1. bare non-crystalline InGaZnO₄, surface Zn atom (bonded to 3 O, and to F of the adsorbate; 1.8 Å below the adsorbate-free surface's top heavy atom) beside intact adsorbed ClF3, adsorbate coverage of 0.86 per nm²: r2SCAN ΔSCF on r2SCAN+rVV10 geometries (remark: its lab check passed, but had no case like this; one small patch, and a learned potential made the glass; partly dissociated, with a bond stretched by over 18%; at best metastable, as a reacted form is lower) Zn 2p3/2 BE shift from the substrate signal 0.51 eV, Zn 2p3/2 XPS shift due to initial-state effects, measured from the substrate's own peak 0.29 eV, core-hole screening contribution to the Zn 2p3/2 BE shift relative to the substrate signal 0.22 eV